Simulation summary

Crystal & Symmetry & Case & Functional & Remark & Result \\
\hline
Cd4SSe3 & R3m & +2% biaxial strain in the (0001) plane, other dimensions held & Stillinger-Weber (force field) & without LO-TO splitting & highest optical phonon frequency at Γ 346 cm^-1 \\
Ca₂Hf₃O₈ & C2/m, No. 12 & - & SOGGA & - & ⟨ε∞⟩ 3.865; direction-averaged n(0) 1.966 \\